DFT results

MS0 predicts that a (110)-oriented surface of K2MnH6 (space group Fm-3m, no. 225) (t_film = 11.4 Å) (remark: doubtful: it includes the strain energy of another functional's geometry) has a surface energy γ of 0.2 J/m^2. r2SCAN predicts that the (001) surface of YPo (space group Fm-3m) (6.2 Å film) has a surface energy γ of 0.1 J/m^2. HSE12s gives a (010)-oriented surface of Ba2SrAl2As4 (space group C2/m, no. 12) (t_film = 4.2 Å) (remark: doubtful: it includes the strain energy of another functional's geometry) a surface energy γ of 0.5 J/m^2. PET-OMat-S (machine-learned potential) predicts that the (110) surface of Fe5Sn (space group C2/m) (14.2 Å film) has a surface energy γ of 2.1 J/m^2. r2SCAN predicts that a (100)-oriented surface of BeAg2SnTe4 (space group I-42m, no. 121) (t_film = 15.1 Å) has a surface energy γ of 0.5 J/m^2. r2SCAN predicts that the (11-20) surface of Ru3Ir3Co (space group R3m) (6.7 Å film) (remark: doubtful) has a surface energy γ of 3.0 J/m^2. HSEsol+SOC gives a (010)-oriented surface of BaCu2Si (space group Pmmn, no. 59) (t_film = 13.1 Å) (remark: doubtful: it includes the strain energy of another functional's geometry) a surface energy γ of 0.9 J/m^2. PBEsol gives the (100) surface of Ca2Pt2Pd2P3 (space group I-4m2) (8.2 Å film) a surface energy γ of 1.4 J/m^2. r²SCAN+SOC predicts that a (110)-oriented surface of Ta2VW3 (space group P4/mmm, no. 123) (t_film = 8.9 Å) has a surface energy γ of 3.0 J/m^2. vdW-DF2 gives a (010)-oriented surface of BaNiGe (space group Pnma, no. 62) (t_film = 4.2 Å) a surface energy γ of 0.8 J/m^2. PBEsol gives the (100) surface of MgPbSe2 (space group C2/m) (10.1 Å film) a surface energy γ of 0.7 J/m^2. MACE-MPA-0 (machine-learned potential) gives the (110) surface of Y3Zn2Al3 (space group Cmcm) (8.1 Å film) a surface energy γ of 1.3 J/m^2. r2SCAN predicts that a (010)-oriented surface of Pd4AuSn (space group C2/m, no. 12) (t_film = 7.9 Å) has a surface energy γ of 1.5 J/m^2. PET-OMat-S (machine-learned potential) gives the (100) surface of Co2PtNi (space group I4/mmm) (5.4 Å film) a surface energy γ of 2.4 J/m^2. r2SCAN gives a (001)-oriented surface of ScTaO4 (space group P21, no. 4) (t_film = 10.3 Å) a surface energy γ of 1.9 J/m^2. WC predicts that a (010)-oriented surface of MgTiAu4 (space group Cmmm, no. 65) (t_film = 17.2 Å) (remark: doubtful: it includes the strain energy of another functional's geometry) has a surface energy γ of 1.7 J/m^2. GAM predicts that a (100)-oriented surface of La3IrPt2 (space group C2/m, no. 12) (t_film = 6.9 Å) (remark: doubtful: it includes the strain energy of another functional's geometry) has a surface energy γ of 0.7 J/m^2. PBEsol predicts that a (001)-oriented surface of Np (space group Pnma, no. 62) (t_film = 5.9 Å) has a surface energy γ of 2.7 J/m^2. PBEsol predicts that a (10-10)-oriented surface of MoPd5 (space group P-62m, no. 189) (t_film = 12.4 Å) has a surface energy γ of 2.0 J/m^2. SevenNet-l3i5 (machine-learned potential) gives the (11-20) surface of Co4Pd (space group R-3m) (8.9 Å film) a surface energy γ of 2.1 J/m^2. PET-OMat-S (machine-learned potential) gives a (001)-oriented surface of ZrAuAl2 (space group Cmcm, no. 63) (t_film = 13.4 Å) a surface energy γ of 1.6 J/m^2. OFR2 gives a (010)-oriented surface of Mg2CuNiGe2 (space group Ibam, no. 72) (t_film = 18.5 Å) (remark: doubtful: it includes the strain energy of another functional's geometry) a surface energy γ of 0.9 J/m^2. HSE12 gives a (010)-oriented surface of MgCdSSe (space group Pm, no. 6) (t_film = 6.2 Å) (remark: doubtful: it includes the strain energy of another functional's geometry) a surface energy γ of 0.5 J/m^2. PBEsol gives a (100)-oriented surface of CaMn4Ge6 (space group I-42m, no. 121) (t_film = 9.5 Å) a surface energy γ of 1.6 J/m^2.